First-principles data

Crystal; Space group; Case; Theory; Result
Ni₂₁Cd₅In₉Sb₇; No. 174; (0001) facet; r²SCAN; "ΔE_H* (r2SCAN) -0.93 eV; ΔE_S* (r2SCAN) -2.45 eV; hydrogen adsorption energy minus sulfur adsorption energy with the r2SCAN meta-GGA functional 1.52 eV"
HfZrPd; No. 129; (0 0 1) facet, slab: large; r²SCAN; ΔE_H* (r2SCAN) -0.29 eV
Ag₁₃Cu₄Te₃I₁₅; No. 25; (1 0 0) facet, slab: large; r²SCAN; "ΔE_H* (r2SCAN) -0.07 eV; adsorption energy of CO calculated with the r²SCAN functional -0.83 eV; r2SCAN adsorption energy of H relative to that of CO 0.75 eV"
YCu₈; No. 166; (0001) facet, slab: large; r²SCAN; "ΔE_H* (r2SCAN) -0.41 eV; ΔE_S* (r2SCAN) -1.24 eV; hydrogen adsorption energy minus sulfur adsorption energy with the r2SCAN meta-GGA functional 0.82 eV"
LuZr₂As₃; No. 164; (011̄2) facet; r²SCAN; ΔE_H* (r2SCAN) 0.16 eV
YZrN₂; No. 129; (0 0 1) facet, slab: large; r²SCAN; ΔE_H* (r2SCAN) -0.16 eV
Mn2FeGa2Al; Pmm2; (110) surface; r²SCAN; ΔE_H* (r2SCAN) -0.41 eV
Ru₃Al₂Te; No. 129; (0 0 1) facet, slab: large; r²SCAN; "ΔE_H* (r2SCAN) -0.43 eV; adsorption energy of OOH calculated with the r²SCAN functional 4.58 eV; r2SCAN adsorption energy of H relative to that of OOH -5.02 eV"
RbBaTa₂Nb₃O₉; No. 99; (0 0 1) facet; r²SCAN; "ΔE_H* (r2SCAN) 0.08 eV; ΔE_S* (r2SCAN) -1.07 eV; hydrogen adsorption energy minus sulfur adsorption energy with the r2SCAN meta-GGA functional 1.15 eV"
LiCoH3; Pm-3m; (100) surface; r²SCAN; ΔE_H* (r2SCAN) 0.08 eV
SrCuSi; No. 198; (2 1 0) facet; r²SCAN; ΔE_H* (r2SCAN) -0.59 eV
Ti10Mo6N15; Im-3m; (100) surface, slab: large; r²SCAN; "ΔE_H* (r2SCAN) -0.64 eV; ΔE_N* (r2SCAN) -1.39 eV; hydrogen adsorption energy minus nitrogen adsorption energy with the r2SCAN meta-GGA functional 0.75 eV"
Zr₄Ge₃Si₄P; No. 38; (0 0 1) facet, slab: large; r²SCAN; "ΔE_H* (r2SCAN) -0.63 eV; ΔE_S* (r2SCAN) -1.35 eV; hydrogen adsorption energy minus sulfur adsorption energy with the r2SCAN meta-GGA functional 0.72 eV"
YNiSi₃; No. 65; (0 1 0) facet, slab: large; r²SCAN; "ΔE_H* (r2SCAN) -0.64 eV; ΔE_S* (r2SCAN) -1.53 eV; hydrogen adsorption energy minus sulfur adsorption energy with the r2SCAN meta-GGA functional 0.89 eV"
CeMnGe; No. 129; (0 0 1) facet, slab: large; r²SCAN; "ΔE_H* (r2SCAN) -0.42 eV; ΔE_N* (r2SCAN) -0.78 eV; hydrogen adsorption energy minus nitrogen adsorption energy with the r2SCAN meta-GGA functional 0.36 eV"
AlTi₉N₁₂; No. 12; (1 3 2) facet, slab: large; r²SCAN; "ΔE_H* (r2SCAN) -0.62 eV; adsorption energy of OH calculated with the r²SCAN functional -0.76 eV; r2SCAN adsorption energy of H relative to that of OH 0.13 eV"
Co₃N (tricobalt nitride); No. 182; (112̄1) facet; r²SCAN; ΔE_H* (r2SCAN) -0.78 eV
Au₂CuAl; No. 225; (1 1 0) facet; r²SCAN; "ΔE_H* (r2SCAN) 0.05 eV; adsorption energy of CO calculated with the r²SCAN functional -0.81 eV; r2SCAN adsorption energy of H relative to that of CO 0.87 eV"
FePtGa₂; No. 4; (1 0 0) facet, slab: large; r²SCAN; "ΔE_H* (r2SCAN) -0.23 eV; adsorption energy of CO calculated with the r²SCAN functional -1.04 eV; r2SCAN adsorption energy of H relative to that of CO 0.81 eV"
Hf₄NiAg₂Te; No. 63; (0 1 0) facet, slab: large; r²SCAN; "ΔE_H* (r2SCAN) -0.29 eV; ΔE_Cl* (r2SCAN) -1.16 eV; hydrogen adsorption energy minus chlorine adsorption energy with the r2SCAN meta-GGA functional 0.86 eV"
LaAg₂Cd₈Tl; No. 141; (1 0 0) facet, slab: large; r²SCAN; "ΔE_H* (r2SCAN) 0.01 eV; adsorption energy of CO calculated with the r²SCAN functional -0.73 eV; r2SCAN adsorption energy of H relative to that of CO 0.74 eV"
Ti₈C₇N; No. 212; (1 0 0) facet, slab: large; r²SCAN; ΔE_H* (r2SCAN) -0.45 eV
Cs₃NaAu; No. 63; (0 2 1) facet; r²SCAN; "ΔE_H* (r2SCAN) -0.26 eV; adsorption energy of CO calculated with the r²SCAN functional -0.65 eV; r2SCAN adsorption energy of H relative to that of CO 0.39 eV"
Ti2CN; I41/amd; -; r²SCAN; ΔE_H* (r2SCAN) 0.05 eV